First-principles data

wet-etch step in which H3PO4 in water breaks the Si-O bond of the SiO2 cluster model Si(OH)3-OSi(OH)3, 4 extra explicit H2O, [etchant] = 1 M, associative pathway by LC-ωPBE-D3(BJ)/SMD//B3LYP-D4 (remark: this method missed its lab check) → G_rel of the reactant complex (RC) at 25 °C, with the infinitely separated reactants set to zero 11.5 kJ mol⁻¹, Gibbs free energy difference ΔG at 25 °C of transition state 1 (Si-O formation accompanied by H transfer) with respect to the sum of the isolated reactants 58.8 kJ mol⁻¹, free energy ΔG of the reaction intermediate referenced to infinitely separated reactants (adduct, 25 °C) 30.7 kJ mol⁻¹, Gibbs energy change from the separated reactants to transition state 2 (Si–O bond scission accompanied by 4 hydrogen transfers) at 25 °C 68.2 kJ mol⁻¹, ΔG of the product complex vs. separated reactants (25 °C) 14.9 kJ mol⁻¹
aqueous-phase H2PO4⁻ attack cleaving the B–O linkage of a B(OH)F-OSi(OH)3 cluster representing borosilicate glass, 3 extra explicit H2O, [etchant] = 1 M, associative pathway by ωB97M-V/C-PCM//B3LYP-D4 (remark: this method missed its lab check) → G_rel of the reactant complex (RC) at 25 °C, with the infinitely separated reactants set to zero -2.8 kJ mol⁻¹, free energy ΔG of the reaction intermediate referenced to infinitely separated reactants (adduct, 25 °C) -36.6 kJ mol⁻¹, G(TS2) − G(separated reactants) for B–O bond breaking with H transfer at 25 °C 8.3 kJ mol⁻¹, ΔG of the product complex vs. separated reactants (25 °C) -12.0 kJ mol⁻¹
the aqueous cleavage of the Si-N bond of Si(OH)3-NHSi(OH)3 (a cluster model of silicon nitride) by HF with HCl, 3 further explicit waters, etchant at 1 mol/L, its parts already together, associative path by r2SCAN-D4/SMD//B3LYP-D4 (remark: this method missed its lab check) → G_rel of the reactant complex (RC) at 25 °C, with the infinitely separated reactants set to zero 1.4 kJ mol⁻¹, Gibbs free energy difference ΔG at 25 °C of transition state 1 (Si-F formation accompanied by H transfer) with respect to the sum of the isolated reactants 8.9 kJ mol⁻¹, free energy ΔG of the reaction intermediate referenced to infinitely separated reactants (adduct, 25 °C) -33.2 kJ mol⁻¹, free energy of the second transition state (Si–N bond breaking) relative to the isolated reactants at 25 °C -23.2 kJ mol⁻¹, ΔG of the product complex vs. separated reactants (25 °C) -83.1 kJ mol⁻¹
the aqueous cleavage of the Si-O bond of Si(OH)3-OSiH3 (a cluster model of SiO2) by H3PO4, 2 further explicit waters, etchant at 1 mol/L, associative path by r2SCAN-D4/SMD//B3LYP-D4 (remark: this method missed its lab check) → G_rel of the reactant complex (RC) at 25 °C, with the infinitely separated reactants set to zero 11.5 kJ mol⁻¹, relative Gibbs energy of intermediate 1 (adduct, 25 °C, separated reactants = 0) 30.3 kJ mol⁻¹, ΔG‡(TS2, H transfer) measured from the separated reactants at 25 °C 57.1 kJ mol⁻¹, Gibbs free energy of TS3 (Si-O bond cleavage) relative to the separated reactants at 25 °C 60.5 kJ mol⁻¹, ΔG of the product complex vs. separated reactants (25 °C) 15.4 kJ mol⁻¹
rupture of the SiH-Si backbond by HF2⁻ in an aqueous medium at a dimer of Si(100) modeled as a Si9 cage with H termination, 3 extra explicit H2O, [etchant] = 1 M, associative pathway by LC-ωPBE-D3(BJ)/SMD//B3LYP-D4 (remark: this method missed its lab check) → G_rel of the reactant complex (RC) at 25 °C, with the infinitely separated reactants set to zero 29.1 kJ mol⁻¹, Gibbs free energy of the first transition state (Si-F bond formation and 2 H transfers) relative to the separated reactants at 25 °C 82.5 kJ mol⁻¹, free energy ΔG of the reaction intermediate referenced to infinitely separated reactants (adduct, 25 °C) 70.7 kJ mol⁻¹, G_TS2 − ΣG(isolated reactants) at 25 °C (cleavage of the Si–Si bond and transfer of H) 124.3 kJ mol⁻¹, ΔG of the product complex vs. separated reactants (25 °C) -32.7 kJ mol⁻¹
the aqueous cleavage of the Ga-N bond of GaF2(H2O)-NHGa(OH)2(H2O) (a cluster model of GaN) by F⁻, 3 further explicit waters, etchant at 1 mol/L, a path on which the metal first binds the new group by LC-ωPBE-D3(BJ)/SMD//B3LYP-D4 (remark: this method missed its lab check; includes the metal's uptake of water; the metal may hold too few waters; forms with a further bridge, which can be much lower, were left out) → G_rel of the reactant complex (RC) at 25 °C, with the infinitely separated reactants set to zero 4.9 kJ mol⁻¹, Gibbs free energy of the first transition state (Ga-F bond formation) relative to the separated reactants at 25 °C 12.3 kJ mol⁻¹, ΔG of the intermediate vs. separated reactants (bond intact, new ligand other than H2O on the metal, 25 °C) -3.3 kJ mol⁻¹, free energy of the second transition state (Ga–N bond breaking) relative to the isolated reactants at 25 °C 56.2 kJ mol⁻¹, ΔG of the product complex vs. separated reactants (25 °C) -21.3 kJ mol⁻¹
wet-etch step in which H3PO4 in water breaks the Si-O bond of the SiO2 cluster model SiF3-OSi(OH)3, 4 extra explicit H2O, [etchant] = 1 M, associative pathway by r2SCAN-D4/SMD//B3LYP-D4 (remark: this method missed its lab check) → G_rel of the reactant complex (RC) at 25 °C, with the infinitely separated reactants set to zero 5.3 kJ mol⁻¹, Gibbs free energy of the first transition state (Si-O bond formation) relative to the separated reactants at 25 °C 15.5 kJ mol⁻¹, relative Gibbs energy of intermediate 1 (adduct, 25 °C, separated reactants = 0) -2.1 kJ mol⁻¹, Gibbs energy of the Si–O bond-forming transition state (TS2) at 25 °C measured from the reactants at infinite separation 25.0 kJ mol⁻¹, G_rel of intermediate 2 (adduct, 25 °C, reference: reactants at infinite separation) 14.3 kJ mol⁻¹, free energy of the H-transfer transition state TS3 relative to the isolated reactants at 25 °C 19.0 kJ mol⁻¹
aqueous-phase hydrolysis of the Si-O linkage by water in the SiH(GeH3)2-OH cluster representing SiGe, 3 additional explicit water molecules, pure water, associative mechanism by PBE0-D3(BJ)/SMD//B3LYP-D4 (remark: this method missed its lab check) → G_rel of the reactant complex (RC) at 25 °C, with the infinitely separated reactants set to zero 8.1 kJ mol⁻¹, free energy ΔG of the reaction intermediate referenced to infinitely separated reactants (adduct, 25 °C) 82.4 kJ mol⁻¹, ΔG of the product complex vs. separated reactants (25 °C) 7.6 kJ mol⁻¹
the aqueous cleavage of the Si-Si bond of Si(OH)3-Si(SiH3)3 (a cluster model of silicon) by F⁻, 3 further explicit waters, etchant at 1 mol/L, associative path by LC-ωPBE-D3(BJ)/SMD//B3LYP-D4 (remark: this method missed its lab check) → G_rel of the reactant complex (RC) at 25 °C, with the infinitely separated reactants set to zero 18.7 kJ mol⁻¹, Gibbs free energy of the first transition state (Si-F bond formation) relative to the separated reactants at 25 °C 51.3 kJ mol⁻¹, relative Gibbs energy of intermediate 1 (adduct, 25 °C, separated reactants = 0) 29.3 kJ mol⁻¹, relative free energy of the bond-cleaved second intermediate bearing a new group on its center (25 °C, sum of isolated reactants set to zero) 18.2 kJ mol⁻¹, free energy of the H-transfer transition state TS3 relative to the isolated reactants at 25 °C 29.8 kJ mol⁻¹, ΔG of the product complex vs. separated reactants (25 °C) -50.7 kJ mol⁻¹
aqueous silicon–hydrogen bond oxidation in the SiH(SiH3)(OH)–H cluster model of Si with peracetic acid as the oxidizing agent, 1 M etchant, +3 explicit H2O, multi-step oxidation by r2SCAN-D4/SMD//B3LYP-D4 (remark: this method missed its lab check) → G_rel of the reactant complex (RC) at 25 °C, with the infinitely separated reactants set to zero 13.5 kJ mol⁻¹, relative Gibbs energy of intermediate 1 (adduct, 25 °C, separated reactants = 0) 58.0 kJ mol⁻¹, Gibbs free energy of TS2 (2 H transfers) relative to the separated reactants at 25 °C 62.7 kJ mol⁻¹, G_rel of intermediate 2 (adduct, 25 °C, reference: reactants at infinite separation) 29.0 kJ mol⁻¹, Gibbs energy of the third transition state relative to the separated reactants (H-O forms, Si-H breaks, O-O breaks and 3 H transfers, 25 °C) 50.6 kJ/mol, ΔG of the product complex vs. separated reactants (25 °C) -423.1 kJ mol⁻¹
the aqueous cleavage of the Zr-O bond of Zr(OH)F2-OZr(OH)3 (a cluster model of ZrO2) by H2O2 (keeping its O-O bond), 3 further explicit waters, etchant at 1 mol/L, a path on which the metal first binds the new group by LC-ωPBE-D3(BJ)/SMD//B3LYP-D4 (remark: this method missed its lab check; includes the metal's uptake of water; the metal may hold too few waters; forms with a further bridge, which can be much lower, were left out) → G_rel of the reactant complex (RC) at 25 °C, with the infinitely separated reactants set to zero -76.6 kJ mol⁻¹, Gibbs free energy of the first transition state (Zr-O bond formation) relative to the separated reactants at 25 °C -55.9 kJ mol⁻¹, Gibbs free energy at 25 °C of intermediate Int1 (after the metal binds a new ligand other than water, before bond cleavage) referenced to the infinitely separated reactants -84.0 kJ mol⁻¹, Gibbs free energy of the second intermediate (bond intact, new non-water ligand on the metal) relative to the separated reactants at 25 °C -101.2 kJ mol⁻¹, relative free energy of TS3 (2 H transfers, 25 °C, isolated reactants = 0) -52.4 kJ mol⁻¹, ΔG of INT3 vs. separated reactants (bond intact, new ligand other than H2O on the metal, 25 °C) -118.9 kJ mol⁻¹
aqueous Si-Si bond cleavage of Si(OH)2-Si by water with NH3 assisting, ten-atom silicon cage capped with H, edge site, as on the (100) face (cluster model), 3 extra explicit H2O, [etchant] = 1 M, associative pathway by LC-ωPBE-D3(BJ)/SMD//B3LYP-D4 (remark: this method missed its lab check) → G_rel of the reactant complex (RC) at 25 °C, with the infinitely separated reactants set to zero 5.9 kJ mol⁻¹, Gibbs free energy difference ΔG at 25 °C of transition state 1 (Si-O formation accompanied by H transfer) with respect to the sum of the isolated reactants 49.8 kJ mol⁻¹, relative Gibbs energy of intermediate 1 (adduct, 25 °C, separated reactants = 0) 40.6 kJ mol⁻¹, ΔG(separated reactants → TS2) for Si–Si bond cleavage at 25 °C 48.0 kJ mol⁻¹, relative free energy of the bond-cleaved second intermediate bearing a new group on its center (25 °C, sum of isolated reactants set to zero) 23.9 kJ mol⁻¹, free energy of the H-transfer transition state TS3 relative to the isolated reactants at 25 °C 32.6 kJ mol⁻¹
aqueous-phase hydrolysis of the Nb-O linkage by water in the NbO(OH)2-ONbO(OH)2 cluster representing Nb2O5, hydrolysis in pure water, 3 additional explicit water molecules by r2SCAN-D4/SMD//B3LYP-D4 (remark: this method missed its lab check; includes the metal's uptake of water; the metal may hold too few waters; forms with a further bridge, which can be much lower, were left out) → G_rel of the reactant complex (RC) at 25 °C, with the infinitely separated reactants set to zero -37.4 kJ mol⁻¹, free energy change from the separate reactants to the Nb-O bond-breaking transition state at 25 °C 0.0 kJ mol⁻¹, ΔG of the product complex vs. separated reactants (25 °C) -11.3 kJ mol⁻¹
Si–Si scission by HF(aq) in SiH3-SiH3 (Si cluster model), 6 extra explicit H2O, [etchant] = 1 M, associative pathway by r2SCAN-D4/SMD//B3LYP-D4 (remark: this method missed its lab check) → G_rel of the reactant complex (RC) at 25 °C, with the infinitely separated reactants set to zero 29.6 kJ mol⁻¹, Gibbs free energy of the first transition state (Si-F bond formation) relative to the separated reactants at 25 °C 78.7 kJ mol⁻¹, free energy ΔG of the reaction intermediate referenced to infinitely separated reactants (adduct, 25 °C) 67.0 kJ mol⁻¹, ΔG(TS2) vs. separated reactants (Si–Si cleavage, 2 H transfers, 25 °C) 96.3 kJ mol⁻¹, ΔG of the product complex vs. separated reactants (25 °C) -41.2 kJ mol⁻¹
Si(OH)3–SbH2 cluster model of Sb-doped silicon with its Si–Sb bond cleaved by HF2⁻ in aqueous solution, 3 extra explicit H2O, [etchant] = 1 M, associative pathway by ωB97M-V/C-PCM//B3LYP-D4 (remark: this method missed its lab check) → G_rel of the reactant complex (RC) at 25 °C, with the infinitely separated reactants set to zero 6.1 kJ mol⁻¹, Gibbs free energy of the first transition state (Si-F bond formation) relative to the separated reactants at 25 °C 51.0 kJ mol⁻¹, relative Gibbs energy of intermediate 1 (adduct, 25 °C, separated reactants = 0) 29.6 kJ mol⁻¹, relative free energy of the bond-cleaved second intermediate bearing a new group on its center (25 °C, sum of isolated reactants set to zero) -21.9 kJ mol⁻¹, free energy of the H-transfer transition state TS3 relative to the isolated reactants at 25 °C -0.1 kJ mol⁻¹, ΔG of the product complex vs. separated reactants (25 °C) -86.2 kJ mol⁻¹
aqueous-phase F⁻ plus NH4⁺ step cleaving the Ge-Ge bond of GeH(GeH3)2-GeH3 (cluster representation of germanium), 1 M pre-complexed etchant, +3 explicit H2O, direct reaction, no adduct formed by ωB97M-V/SMD//B3LYP-D4 (remark: this method missed its lab check) → G_rel of the reactant complex (RC) at 25 °C, with the infinitely separated reactants set to zero 24.3 kJ mol⁻¹, G(intermediate) − G(separated reactants) at 25 °C (bond broken, new group on the center) 144.3 kJ mol⁻¹, ΔG‡ of TS2 (Ge–O bond making with H transfer, 25 °C) measured from the separated reactants 158.4 kJ mol⁻¹, ΔG of the product complex vs. separated reactants (25 °C) 70.9 kJ mol⁻¹
In–N bond scission in InF2(H2O)-NHIn(OH)2(H2O), a molecular model of InN, via acidic hydrolysis with H3O⁺ in water, 3 extra explicit H2O, [etchant] = 1 M, hydrolysis pathway by ωB97M-V/C-PCM//B3LYP-D4 (remark: this method missed its lab check; includes the metal's uptake of water; the metal may hold too few waters; forms with a further bridge, which can be much lower, were left out) → G_rel of the reactant complex (RC) at 25 °C, with the infinitely separated reactants set to zero -100.5 kJ mol⁻¹, ΔGTS (relative to separated reactants, In-N breaking, H transfer, T = 25 °C) -30.5 kJ mol⁻¹, ΔG of the product complex vs. separated reactants (25 °C) -102.4 kJ mol⁻¹
Si–N bond cleavage by aqueous H2PO4⁻ in the silicon nitride cluster model Si(NH2)(OH)2-NH2, 3 extra explicit H2O, [etchant] = 1 M, associative pathway by ωB97M-V/C-PCM//B3LYP-D4 (remark: this method missed its lab check) → G_rel of the reactant complex (RC) at 25 °C, with the infinitely separated reactants set to zero 10.0 kJ mol⁻¹, Gibbs free energy of the first transition state (Si-O bond formation) relative to the separated reactants at 25 °C 39.2 kJ mol⁻¹, relative Gibbs energy of intermediate 1 (adduct, 25 °C, separated reactants = 0) 31.8 kJ mol⁻¹, ΔG‡(TS2, H transfer) measured from the separated reactants at 25 °C 38.9 kJ mol⁻¹, G_rel of intermediate 2 (adduct, 25 °C, reference: reactants at infinite separation) -22.2 kJ mol⁻¹, Gibbs free energy of TS3 (Si-N bond cleavage) relative to the separated reactants at 25 °C -19.4 kJ mol⁻¹
aqueous oxidation of the Si-Si bond of SiF3-SiH2CH3 (a cluster model of carbon-doped silicon) by H2O2, 1 M etchant, +3 explicit H2O, multi-step oxidation by ωB97M-V/SMD//B3LYP-D4 (remark: this method missed its lab check) → G_rel of the reactant complex (RC) at 25 °C, with the infinitely separated reactants set to zero 27.1 kJ mol⁻¹, free energy ΔG of the reaction intermediate referenced to infinitely separated reactants (adduct, 25 °C) 38.4 kJ mol⁻¹, ΔG(TS2) vs. separated reactants (Si–O formation, Si–Si and O–O scission, H transfer, 25 °C) 71.1 kJ mol⁻¹, ΔG of the product complex vs. separated reactants (25 °C) -533.9 kJ mol⁻¹
HCl-assisted oxidation of Si(OSiH3)2(SiH3)-H at its Si-H bond by H2O2 in aqueous solution (Si native oxide cluster model), extra explicit H2O: 3, etchant: 1 M and preassociated, oxidation: single-step by ωB97M-V/C-PCM//B3LYP-D4 (remark: this method missed its lab check) → G_rel of the reactant complex (RC) at 25 °C, with the infinitely separated reactants set to zero 35.7 kJ mol⁻¹, relative Gibbs free energy of the TS (separated reactants = 0, 25 °C, forms Si-O and H-O, breaks Si-H and O-O, transfers 2 H) 132.8 kJ mol⁻¹, ΔG of the product complex vs. separated reactants (25 °C) -439.9 kJ mol⁻¹
HF-assisted hydrolysis of the Si–O bond in the SiO2 cluster model SiF3-OSi(OH)3 in aqueous solution, 3 extra explicit H2O, [etchant] = 1 M, associative pathway by ωB97M-V/SMD//B3LYP-D4 (remark: this method missed its lab check) → G_rel of the reactant complex (RC) at 25 °C, with the infinitely separated reactants set to zero 18.2 kJ mol⁻¹
aqueous Si-Si hydrolysis in SiGe modeled as the Si(OH)3-Si(SiH3)(GeH3)2 cluster, 3 additional explicit water molecules, pure water, associative mechanism by r2SCAN-D4/SMD//B3LYP-D4 (remark: this method missed its lab check) → G_rel of the reactant complex (RC) at 25 °C, with the infinitely separated reactants set to zero -0.1 kJ mol⁻¹, Gibbs free energy of the first transition state (Si-O bond formation) relative to the separated reactants at 25 °C 55.7 kJ mol⁻¹, relative Gibbs energy of intermediate 1 (adduct, 25 °C, separated reactants = 0) 46.4 kJ mol⁻¹, G_TS2 − ΣG(isolated reactants) at 25 °C (cleavage of the Si–Si bond and transfer of H) 71.0 kJ mol⁻¹, relative free energy of the bond-cleaved second intermediate bearing a new group on its center (25 °C, sum of isolated reactants set to zero) 34.8 kJ mol⁻¹, ΔG of the product complex vs. separated reactants (25 °C) -82.7 kJ mol⁻¹
the aqueous cleavage of the Si-P bond of Si(OH)3-PH2 (a cluster model of phosphorus-doped silicon) by HF2⁻, 3 further explicit waters, etchant at 1 mol/L, associative path by LC-ωPBE-D3(BJ)/SMD//B3LYP-D4 (remark: this method missed its lab check) → G_rel of the reactant complex (RC) at 25 °C, with the infinitely separated reactants set to zero 14.9 kJ mol⁻¹, Gibbs free energy of the first transition state (Si-F bond formation) relative to the separated reactants at 25 °C 53.3 kJ mol⁻¹, relative Gibbs energy of intermediate 1 (adduct, 25 °C, separated reactants = 0) 40.4 kJ mol⁻¹, free energy of the second transition state (Si–P bond breaking) relative to the isolated reactants at 25 °C 55.0 kJ mol⁻¹, relative free energy of the bond-cleaved second intermediate bearing a new group on its center (25 °C, sum of isolated reactants set to zero) 39.3 kJ mol⁻¹, free energy of the H-transfer transition state TS3 relative to the isolated reactants at 25 °C 43.3 kJ mol⁻¹
the aqueous cleavage of the Ti-N bond of Ti(OH)3-NHTi(OH)3 (a cluster model of the oxidised surface of a nitride of Ti) by F⁻, 3 further explicit waters, etchant at 1 mol/L, a path on which the metal first binds the new group by ωB97M-V/C-PCM//B3LYP-D4 (remark: this method missed its lab check; includes the metal's uptake of water; the metal may hold too few waters; forms with a further bridge, which can be much lower, were left out) → G_rel of the reactant complex (RC) at 25 °C, with the infinitely separated reactants set to zero -42.8 kJ mol⁻¹, ΔG of the intermediate vs. separated reactants (bond intact, new ligand other than H2O on the metal, 25 °C) -65.8 kJ mol⁻¹, ΔG of the product complex vs. separated reactants (25 °C) -121.0 kJ mol⁻¹